{"formula": "ferroelectric orthorhombic (Pca2_1) Hf0.5Zr0.5O2(111) sandwiched between short-circuited Pt(111) electrodes", "case": "6 cation planes thick, ordered alloy, fcc Pt strained to fit the film, abrupt single-domain model, polarization counted from cubic fluorite, with 1/2 H added for each outermost cation at its top interface, polarized away from the top interface", "xc": "LDA on r2SCAN+rVV10 geometries", "remark": "the same calculation in HSE06 missed its lab check", "n-type SBH (polarization away from the interface) [eV]": 1.75, "electron barrier Φe at the interface with positive bound polarization charge [eV]": 1.98, "depth of the valence-band maximum below the electrode Fermi level (P away from the interface) [eV]": 2.20, "hole injection barrier at the electrode to which the polarization points [eV]": 1.97}
{"formula": "ligand redistribution WH3(O)Cl(g) + SiH4(g) → WH4(O)(g) + SiH3Cl(g)", "xc": "CCSD(T)//ωB97X-D3(BJ)", "remark": "not checked against measurements; the saddle lies below the separated products; its basis overbinds saddles with such heavy atoms, so the barrier is probably too low", "activation enthalpy ΔH‡ at 298 K for the singlet pathway from isolated reactants [kJ mol⁻¹]": 72.6}
{"formula": "α-cristobalite SiO2(101) with 4.9 single silanols per nm²", "case": "band of the Si-O stretch of OH bonded to Si (mixed with the motion of the slab's own bonds; the higher in wavenumber of 2 such; 2 modes per cell) at the reacting site after the step O-HfCl3* + H2O → O-HfCl2(OH)* + HCl (earlier: HfCl4 binds at O-H and loses Cl as HCl), 1.6 nm² cell", "xc": "r2SCAN+rVV10", "remark": "such values missed their lab check in r2SCAN+rVV10; the product may have lower forms", "lowest harmonic frequency in the band [cm⁻¹]": 981, "harmonic wave number of the uppermost mode in the band [cm⁻¹]": 1001}
{"formula": "short-circuited TiC(111)/Hf0.5Zr0.5O2(001)/TiC(111) capacitor with a polar Pca2_1 film and Ti-terminated electrodes", "case": "8 cation layers, ordered alloy, rock-salt TiC strained to match the film, abrupt interfaces, single domain, polarization referenced to cubic fluorite", "xc": "PBEsol with a finer k-mesh on r2SCAN+rVV10 geometries", "remark": "the same calculation in r2SCAN+rVV10 missed its lab check; includes any change in the interface's bonding", "n-type Schottky barrier for P away from the electrode relative to P toward it [eV]": 0.40}
{"formula": "In-Ga-O in the amorphous phase (In:Ga at. ratio 2:1)", "case": "O atom (bonded to 4 In; 3.04 Å from the defect) at an O vacancy with one H 4.1 Å away (charge -1; as H on metal; the missing O was bonded to 1 In and 2 Ga; the metals nearest to the vacant site are In at 1.6 Å, In at 1.6 Å, In at 2.9 Å, In at 3.2 Å and Ga at 3.5 Å)", "xc": "DFT (r2SCAN)", "remark": "such values missed their lab check; a learned potential made the glass; metals trap two of the electrons, and in HSE06 such forms are almost never as stable as charge +1", "C_Q (e²qQ/h) of ¹⁷O [MHz]": 3.03, "η (EFG)": 0.64}
{"formula": "cluster of 6 Nb atoms on the clean β-Si3N4(0001) surface", "case": "best structure from the search, no reaction with the substrate", "xc": "rev-vdW-DF2", "remark": "the same calculation in r2SCAN+rVV10 missed its lab check; an atom lies within the surface; the surface is metastable, as it has a lower form", "energy per atom relative to the bulk metal [eV]": 0.42, "energy to split into supported clusters of 3 and 3 atoms [eV]": -0.74}
{"formula": "sublimation 1/2 Al2(C17H32N3)2(OMe)2(Me)2(s) → AlC19H38N3O(g) (C17H32N3 has SMILES CCN(CC)C(=NC1CCCCC1)[N-]C1CCCCC1)", "case": "molecular crystal, space group C2/c, Z = 2 in the primitive cell", "xc": "rev-vdW-DF2", "remark": "this method missed its lab check on differences between like compounds; probably too high, as the crystal has no thermal expansion or disorder", "entropy change on sublimation at 298 K and 1 bar [J/(mol K)]": 294}
{"formula": "interstitial Si in amorphous Ni50Ta50", "case": "largest-void insertion with ionic relaxation, mean of the per-site values", "xc": "DFT (r2SCAN)", "remark": "not checked against measurements; a learned potential made the glass; other atoms move most in some hops", "E_sol(TS) of the lowest-barrier hop, ref. bulk Si [eV]": 0.45}